Computed values

We ran PBEsol on the band of the Hf-O stretch of O bonded to Hf and O (mixed with the bend of OH bonded to Hf and Si; 2 modes per cell) at the reacting site after the step O-HfCl3* + H2O2 → O-HfCl2(OOH)* + HCl (earlier: HfCl4 binds at O-H and loses Cl as HCl) on (101) surface of α-cristobalite SiO₂ with 4.9 Q³ silanols/nm² (1.6 nm² cell) (remark: not checked against measurements; the product may have lower forms; less sure, as it couples to atoms that were held) and found that its infrared intensity (per cell, field normal to the surface) is 0.7 km/mol.